Computed values

| crystal | space group | system | functional | remark | result |
|---|---|---|---|---|---|
| the gas-phase reaction AgCl(CO) → AgCl + CO | - | - | ωB97M-V//PBE0-D3(BJ) | not checked against measurements | BDE at 298 K 93.4 kJ/mol; Gibbs energy change on reaction at 298 K and 1 bar 51 kJ/mol; Gibbs energy change on reaction at 500 K and 1 bar 21 kJ/mol; Gibbs energy change on reaction at 700 K and 1 bar -9 kJ/mol |
| In-Zn-O in the amorphous phase (In:Zn at. ratio 1:2) | - | Zn atom (neighbours O at 1.95, 1.99 and 2.18 Å; H at 1.55 Å; nearest metal Zn at 2.73 Å; 1.55 Å from the defect) at interstitial H (charge -1; as H on metal; nearest metals Zn at 1.5 Å, In at 2.2 Å, Zn at 2.5 Å, In at 2.6 Å and Zn at 2.8 Å) | DFT-r2SCAN | such values missed their lab check; a learned potential made the glass; usually not the lowest form at this charge; includes a lasting rearrangement of the glass | ⁶⁷Zn quadrupole coupling C_Q (eQV_zz/h) 28.4 MHz; quadrupole asymmetry parameter η 0.63 |
| beta-Si₃N₄ | P6₃/m | germanium–boron defect pair (GeSi–BSi), defect charge of -1 | DFT-r2SCAN | - | average net Bader charge of 2 silicon atoms at a distance of 3.2 Å from the defect centre 3.10 e; average net Bader charge of 2 silicon atoms at a distance of 3.3 Å from the defect centre 3.11 e; net atomic charge from Bader analysis for one N atom 3.6 Å from the center of the defect -2.34 e; average net Bader charge of 2 silicon atoms at a distance of 4.2 Å from the defect centre 3.10 e |
| wet-chemical Si-Si bond oxidation by aqueous peracetic acid in a Si(SiH₃)(OH)F-SiH₃ cluster representing silicon | - | 3 additional explicit water molecules, 1 M etchant, stepwise oxidation | ωB97M-V/SMD//B3LYP-D4 | this method missed its lab check | electronic energy of the reactant complex relative to the isolated reactants -42.6 kJ/mol; electronic energy of the first transition state (Si–O bond formation with hydrogen transfer) with respect to the isolated reactants -14.3 kJ/mol; ΔE_el(separated reactants → intermediate adduct) -19.7 kJ/mol; electronic energy of the second transition state relative to the separated reactants (Si-O forms, Si-Si breaks and O-O breaks) 0.4 kJ/mol; electronic energy ΔE of the product complex referenced to the free reactants -604.2 kJ/mol |
| gas-phase dissociative electron attachment e⁻ + TiF2(NMe2) → TiF2 + NMe2⁻ | - | - | ωB97M-V//ωB97X-D3(BJ) | not checked against measurements | 0 K thermochemical threshold energy 3.12 eV |
| Pd₂Si | P-62m | bound F–vacancy pair, with the vacancy on the Si site,, most stable of the nonequivalent Si vacancy sites | r2SCAN+rVV10 on rescaled r2SCAN geometries | not checked against measurements | log₁₀ c_v for 50% F trapping at 100 °C (c_v in vacancies per host atom) -11.2; log₁₀ c_v for 50% F trapping at 400 °C (c_v in vacancies per host atom) -6.5; log₁₀ c_v for 50% F trapping at 800 °C (c_v in vacancies per host atom) -4.4 |
| sphalerite-structure GaN:(Ca,Zr) with 16.7 at.% Ca and 16.7 at.% Zr relative to all cations | - | σ = 0, single SQS configuration, Ga₃₂Ca₈Zr₈N₄₈ | r2SCAN+rVV10 | not checked against measurements; sensitive to the k-mesh or electronic state | ΔE relative to wurtzite 49.3 meV per formula unit |
| unsupported 5-cation-layer Hf₀.₅Zr₀.₅O₂ (111) slab cleaved from the monoclinic P21/c phase | - | planes occupied alternately by Hf and Zr, each termination modified by 1 × (2 N instead of 3 O) in a 49 Å² cell | r2SCAN+rVV10 | not checked against measurements; the k-mesh can miss a band edge | electron affinity χ referenced to the bulk CBM on the side with the higher vacuum level 2.33 eV; EA (bulk band edge, lower-vacuum-level surface) 2.24 eV |
| Pd | Fm-3m | coherent twin boundary on (111), under 3% tensile strain along the plane's normal, counting the work against that constant stress | LDA on r2SCAN geometries | not checked against measurements | fault energy per unit area 71.0 mJ/m² |
| product-side complex in the gas-phase protolytic ligand exchange CuCl + HI → CuI + HCl | - | 2S+1 = 1 | r2SCAN-D4//ωB97X-D3(BJ) | not checked against measurements | enthalpy at 298 K with respect to the infinitely separated reactants -128.2 kJ/mol |
| aq. reaction producing H₂O + GeH(SiH₃)₂(OGeH₃) from H₂O₂ + GeH(GeH₃)(SiH₃)₂ | - | undissociated species, c = 1 mol/L, pure H2O as implicit solvent only | ωB97M-V/C-PCM//B3LYP-D4 | checked against only a few measurements | ΔG of reaction (25 °C) -324.7 kJ/mol |
| wurtzite AlN with Ga on 33.3% of the cation sites | - | stress-free, one quasi-random Al32Ga16N48 cell, uniform polarization reversal through the layered hexagonal structure | DFT (LDA) | not checked against measurements | switching barrier E_b 322.1 meV per formula unit; energy of the switched state relative to the initial state, with the dopant sites unchanged 0.0 meV per formula unit |
| H-terminated Ge(001)-(2×1) | - | reaction H* + H* → H2(g) (recombinative desorption) at the two atoms of one dimer (Ge-H and Ge-H), 2.56 nm² simulation cell | HSE06-D3(BJ)//r2SCAN+rVV10 with a ωB97M-V cluster correction | not checked against measurements | reaction energy to the separated products 1.51 eV; reaction energy to the adsorbed products, before desorption 1.42 eV; E_des of the gaseous product 0.09 eV |
| 4-layer stack of BN in Ab Bc Ab Bc stacking | - | stacking notation starts at the bottom, capitals mark anions | DFT (LDA) | not checked against measurements | a (constrained to the monolayer lattice constant a_ML) 2.489 Å; potential step ΔV (upper minus lower vacuum) 151.6 mV; out-of-plane 2D polarization (positive upward) 1.342 pC/m |
| gaseous RhCp(cod) | - | name: (1,5-cyclooctadiene)(cyclopentadienyl)rhodium | B2GP-PLYP-D3(BJ)//ωB97X-D3(BJ) | not checked against measurements | vertical ionization energy 7.04 eV; IP_ad 6.74 eV |
| cleavage of the Ga–As bond by H₃PO₄ in water for the Ga(OH)₂(H₂O)-AsH₂ cluster model of GaAs | - | 2 additional explicit waters, etchant concentration 1 mol/L, via initial coordination of the entering group to the metal | r2SCAN-D4/SMD//B3LYP-D4 | this method missed its lab check; the change with temperature is unreliable; the metal has fewer neighbors than in many solids, so may react far more easily than its film; the metal may hold too few waters; ωB97M-V's barriers on metals are below measured ones | log10 of the Eyring rate constant per bond (s⁻¹) at 80 °C and 1 M etchant 4.7; log10 of the Eyring rate constant per bond (s⁻¹) at 160 °C and 1 M etchant 6.3 |
| interstitial H in amorphous In-Ga-Zn oxide (In:Ga:Zn = 4:1:1) | - | 174-atom sample no. 6, Fermi level at the conduction band minimum, against ½H2 | DFT-r2SCAN | a learned potential made the glass; not checked against measurements; the trap may ionise in a larger cell; includes a lasting rearrangement of the glass | formation energy E_f at the most favorable site for OH with two neighboring trapped electrons at charge -1 -0.29 eV |
| sinoite (Si₂N₂O) | - | titanium incorporated on the silicon sublattice (TiSi), charge -2, spin 1, about C1 symmetry, nucleus: Si with 3 N at 1.64 to 1.75 Å and 1 O at 1.65 Å, 3.13 Å from the atom with the most spin | PBEsol on HSE06 geometries | this charge is never the stable one; the ground state is unsure | net spin within the atom's Voronoi cell 0.022 electrons |
| Si | Fd-3m | under hydrostatic tension | DFT-PBEsol | - | negative pressure −P at an average linear strain of 0.8% 2.12 GPa; negative pressure −P at an average linear strain of 2% 4.89 GPa; negative pressure −P at an average linear strain of 4% 8.53 GPa; negative pressure −P at an average linear strain of 6% 11.1 GPa; negative pressure −P at an average linear strain of 8% 12.9 GPa; negative pressure −P at an average linear strain of 10% 14.1 GPa |
| an adlayer of atomic N on Co/Si-terminated CoSi(100) | - | 1.17 nm² cell | r2SCAN+rVV10//rev-vdW-DF2 | not checked against measurements; lies above a mixture of thinner and denser layers in rev-vdW-DF2; the slab's lower magnetic state isn't used | ΔE_f per adsorbate at 5.1 nm^-2 vs. N₂(g), mean -0.05 eV |
| α-cristobalite SiO₂(101) terminated by 4.9 non-geminal single silanol groups per nm² | - | reaction O-MoCl4* + MeOH → O-MoCl3(OMe)* + HCl (co-reactant's ligand exchange; following O-H* + MoCl5 → O-MoCl4* + HCl; the grafted Mo is bonded to one O of the surface), 1.63 nm² simulation cell | transition-state theory on HSE06-D3(BJ)//r2SCAN+rVV10 | r2SCAN+rVV10 missed its lab check on barriers; the products lie above the transition state; the saddle may be that of another motion | log rate (base 10, s⁻¹ per free site) with the gas at 1 Torr as the initial state, at 200 °C 2.9; log rate (base 10, s⁻¹ per free site) with the gas at 1 Torr as the initial state, at 300 °C 2.4; log rate (base 10, s⁻¹ per free site) with the gas at 1 Torr as the initial state, at 400 °C 2.1; log₁₀ of the first-order rate constant for reaction from the adsorbed state, in s⁻¹, at 100 °C 3.5; log₁₀ of the first-order rate constant for reaction from the adsorbed state, in s⁻¹, at 200 °C 5.4; log₁₀ of the first-order rate constant for reaction from the adsorbed state, in s⁻¹, at 300 °C 6.6 |
| the aqueous cleavage of the Ge-F bond of [GeF5-F]²⁻ by acid hydrolysis with H3O⁺ | - | 3 further explicit waters, etchant at 1 mol/L, dissociative path | PBE0-D3(BJ)/SMD//B3LYP-D4 | this method missed its lab check | activation free energy at 25 °C (largest rise from the reactants or any earlier minimum) 59.8 kJ/mol; log10 of the Eyring rate constant per bond (s⁻¹) at 25 °C and 1 M etchant 2.3 |
| BF₃ on the Ti-ended clean TiN(111) slab | - | 1.08 intact molecules per nm² | vdW-DF2 | the same calculation in r2SCAN+rVV10 missed its lab check | energy of adsorption, negative when adsorption is favorable -1.38 eV |
| Lu-doped polar orthorhombic ZrO₂ (Pca2₁) with Lu on 18.8% of cation sites and charge-compensating vacancies on 4.69% of O sites | - | σ = 0, single SQS configuration, Zr₂₆Lu₆O₆₁ | r2SCAN+rVV10 | not checked against measurements; the polar phase is strongly distorted | Hill bulk modulus, B_H 199 GPa; Hill-averaged shear modulus 85 GPa |
| diffusion of the Si vacancy along the Σ11 (113)[1-10] symmetric tilt grain boundary in fluorite CoSi2 | - | - | DFT-r2SCAN | not checked against measurements | barrier height for diffusive migration along [1-10] 1.65 eV; barrier height for diffusive migration along [33-2] 2.23 eV; migration barrier along the easiest direction, referenced to bulk -0.27 eV; migration barrier in the easiest direction minus the bulk's, plus the segregation energy -2.04 eV |
| In-Ga-O in the amorphous phase (In:Ga at. ratio 1:1) | - | O atom (bonded to 3 Ga; 2.66 Å from the defect) at an O vacancy holding one H (charge -1; as H on metal; the missing O was bonded to 2 In and 1 Ga; nearest metals In at 1.8 Å, In at 2.1 Å, Ga at 2.1 Å, In at 3.7 Å and Ga at 3.7 Å) | HSE06 on r2SCAN geometries | such values missed their lab check; a learned potential made the glass; metals trap two of the electrons, and in HSE06 such forms are almost never as stable as charge +1 | oxygen-17 quadrupolar coupling C_Q 6.31 MHz |
| unsupported 5-cation-layer (111) slab cleaved from ferroelectric o-HfO₂ (Pca21) | - | bulk P along [001], NH-substituted surfaces (2 O replaced per 45 Å² on each) | r2SCAN+rVV10 | not checked against measurements; includes the effect of the field from its faces' net charge | surface excess stress per side of the slab, parallel to the 7.11 Å cell axis (negative if compressive) 2.67 N/m; excess stress per surface transverse to the 7.11 Å cell edge (positive values tensile) 3.50 N/m; magnitude of the excess shear force per unit length per face along the 7.11 Å cell edge 0.10 N/m |
| gaseous NbBr5 | - | name: niobium pentabromide | B2GP-PLYP-D3(BJ)//ωB97X-D3(BJ) | not checked against measurements | vertical ionization energy 9.94 eV; adiabatic ionization energy (rearranged cation) 9.13 eV; vertical electron affinity (VEA) 2.84 eV; adiabatic electron affinity E_ea 3.13 eV; vertical detachment energy of the anion 3.18 eV |
| a-TiO₂ (4.1 OH/nm²) | - | reaction Ru(tmm)(CO)3 → Ru(tmm)(CO)2* + CO (Ru(tmm)(CO)3 = tricarbonyl(trimethylenemethane)ruthenium), in-plane cell area 1.46 nm², pressure of the gas 10 Pa | transition-state theory on HSE06-D3(BJ)//r2SCAN+rVV10 | r2SCAN+rVV10 missed its lab check on sticking probabilities; a lower path may exist; one patch of a glass that a learned potential made; with estimated vibrations | log10 of the forward rate constant from the adsorbed state (s⁻¹) at 250 °C -4.9 |
| the gas-phase reaction HfCp2Cl2 + SiF(OH)(OSiH3)2 → Hf(OSiF(OSiH3)2)Cp2Cl + HCl | - | second reactant: a molecular model of a silanol beside a fluoride; surface modeled: silica | ωB97X-D3(BJ) | - | Hf-O bond length in the first product (bond formed by the reaction) 1.99 Å; Mayer bond order between the newly bonded Hf and O atoms in the first product 0.87; Hirshfeld partial charge on the Hf atom of the first product 0.59 e; d(H–Cl) of the new bond in the second product 1.28 Å; Mayer bond order of the new H-Cl bond in the second product 0.99 |
| aqueous reaction of OH⁻ and N(CH₃)₄⁺ with Si(NH₂)₃-NHSiH₃ (a model cluster for Si3N4) that breaks the Si–N bond | - | associative route in 1 M pre-associated etchant with 3 extra explicit solvent waters | ωB97M-V/SMD//B3LYP-D4 | this method missed its lab check | Gibbs energy change ΔG for forming the prereaction complex from the separated reactants at 25 °C 25.3 kJ/mol; Gibbs free energy of the first transition state (Si-O bond formation) relative to the separated reactants at 25 °C 71.6 kJ/mol; ΔG for forming the first intermediate, an adduct, from the separate reactants at 25 °C 32.6 kJ/mol; Gibbs free energy of the second transition state (H transfer) relative to the separated reactants at 25 °C 33.5 kJ/mol; G(INT2, adduct) − G(separated reactants) at 25 °C 15.6 kJ/mol; Gibbs free energy change for forming the third intermediate (adduct) from the isolated reactants at 25 °C 63.8 kJ/mol |
| Pt(C₂H₄)(CO)₂ → Pt(C₂H₄)(CO) + CO (gas phase) | - | - | ωB97M-V//ωB97X-D3(BJ) | not checked against measurements | BDE at 0 K 1.33 eV |